compound & symmetry & case & functional & remark & result \\
\hline
ordered Mg$_{0.25}$Zn$_{0.75}$S(100) surface & P-43m & top layer a half-occupied layer of Zn, then 2 S, from the bulk band edges & HSE06 hybrid DFT & - & electron affinity 2.93 eV \\
IrSbAs & P2$_{1}$/c & Sn incorporated on the As sublattice (Sn$_{\mathrm{As}}$) & r2SCAN with HSE06 band edges & - & transition level above valence band (0/-1) 0.01 eV; transition level below conduction band (0/-1) 1.27 eV \\
HfO$_{2}$ & Pca2$_{1}$ & complex formed by Y incorporated on the Hf sublattice and Ta incorporated on the Hf sublattice (Y$_{\mathrm{Hf}}$–Ta$_{\mathrm{Hf}}$) & HSE06 hybrid DFT & some electrons of Ta_Hf–Y_Hf(-6) may be the host's own; Ta_Hf–Y_Hf(-6) may not be converged & net spin moment (charge -6) 0 μB \\
Ba$_{3}$Al$_{2}$SnSi(101) surface & Imm2 & top layer Ba, then Si & r2SCAN meta-GGA & - & work function 2.06 eV \\
Tl$_{2}$SiS$_{3}$ & P-1 & vacancy on the S sublattice (V$_{\mathrm{S}}$), site 2i at 0.13 0.51 0.23, in the growth that favours it most & r2SCAN+rVV10 with HSE06 band edges & further charges may be stable & formation energy with Fermi level at valence band top (charge +2) -0.43 eV; formation energy with Fermi level at valence band top (charge +1) 0.35 eV; formation energy with Fermi level at valence band top (charge 0) 1.20 eV; formation energy with Fermi level at valence band top (charge -1) 3.83 eV; formation energy with Fermi level at valence band top (charge -2) 6.09 eV \\
Ge3SiO8 & P3221 & - & r2SCAN meta-GGA & - & energy above hull 51 meV/atom; cohesive energy 5.32 eV/atom; density 3.88 g/cm³ \\
CaCo$_{2}$As$_{2}$(101) surface & I4/mmm & top layer As, then Co & r2SCAN meta-GGA & - & work function 4.76 eV \\
Nb$_{3}$Ru$_{5}$B$_{2}$(100) surface & P4/mbm & top layer Nb, then Ru & r2SCAN meta-GGA & - & work function 4.52 eV \\
pseudowollastonite (CaSiO$_{3}$) & C2/c & Li incorporated on the Ca sublattice (Li$_{\mathrm{Ca}}$), site 4e at 0 0.66 0.25, in the growth that favours it most & r2SCAN with HSE06 band edges & further charges may be stable & formation energy with Fermi level at valence band top (charge 0) 2.06 eV; formation energy with Fermi level at valence band top (charge -1) 3.84 eV \\
LaY$_{15}$O$_{24}$ & C2 & - & r2SCAN meta-GGA & - & formation energy -3.85 eV/atom \\
PbO & P63mc & - & HSE06 hybrid DFT & - & calculated layer band gap 3.34 eV \\
orthorhombic Sr$_{2}$Ge(100) surface & Pnma & top layer Sr, then Sr & r2SCAN meta-GGA & - & empty surface states below conduction bottom 0.45 eV; tensile surface stress averaged over directions 0.7 N/m \\
La2MgZnS5 & Cmc21 & (010) surface, ending in S over Mg, from the bulk band edges & HSE06 hybrid DFT & - & ionization potential 6.11 eV \\
CsSnSe$_{3}$(11-1) surface & P-1 & top layer Se, then Se and SnSe, from the bulk band edges & HSE06 hybrid DFT & - & electron affinity 4.15 eV \\
wurtzite BeO & P63mc & F on O's site next to a vacancy of Be & r2SCAN meta-GGA & - & binding energy (positive if they attract) (F_O(+1) + v_Be(+1) → F_O–v_Be(+2)) 0.07 eV; binding energy (positive if they attract) (F_O(+1) + v_Be(0) → F_O–v_Be(+1)) 1.23 eV; binding energy (positive if they attract) (F_O(+1) + v_Be(-1) → F_O–v_Be(0)) 1.83 eV; binding energy (positive if they attract) (F_O(+1) + v_Be(-2) → F_O–v_Be(-1)) 2.45 eV; binding energy (positive if they attract) (F_O(-1) + v_Be(-2) → F_O–v_Be(-3)) -0.15 eV \\
Sc$_{3}$Mg$_{2}$(100) surface & P4/mmm & top layer 3 Mg (out of ScMg$_{4}$), then 5 Sc & r2SCAN meta-GGA & - & work function 3.41 eV \\
cubic GaAs & - & K incorporated on the Ga sublattice (K$_{\mathrm{Ga}}$) & DD-RSH-CAM & further charges may be stable & transition level above valence band (0/-1) 0.71 eV; transition level below conduction band (0/-1) 0.82 eV; transition level above valence band (-1/-2) 0.89 eV; transition level below conduction band (-1/-2) 0.64 eV \\
Ti$_{0.5}$Hf$_{0.5}$Si$_{2}$ & Cmcm & configurationally random alloy & r2SCAN meta-GGA & - & mixing energy 18.1 meV/atom; interaction parameter 0.217 eV per shared site; density 6.15 g/cm³; volume above Vegard's law 0.6 % \\
BaLaCuTe$_{3}$(101) surface & Pnma & top layer Cu, then Te and Te, from the bulk band edges & r2SCAN+rVV10 & - & ionization potential 5.26 eV \\
Ag$_{2}$InGaTe$_{4}$(101) surface & I-4 & top layer Ag, then Te, from the bulk band edges & r2SCAN+rVV10 & - & electron affinity 4.44 eV \\
BiAsSe(010) surface & C2/m & top layer BiAsSe, then BiAsSe & r2SCAN+rVV10 & - & tensile surface stress averaged over directions 0.0 N/m \\
Cu$_{2}$NiMn$_{3}$O$_{8}$(0001) surface & R-3m & top layer a half-occupied layer of Ni, then Cu, from the bulk band edges & HSE06 hybrid DFT & - & electron affinity 3.48 eV \\
ilmenite-type MgSiO$_{3}$ & - & self-trapped electron polaron & r2SCAN meta-GGA & no self-trapped carrier was found & trapping energy 0.00 eV \\
ordered In$_{1.5}$Ga$_{0.5}$O$_{3}$(11-20) surface & R-3 & top layer In, then O, from the bulk band edges & HSE06 hybrid DFT & - & ionization potential 6.88 eV \\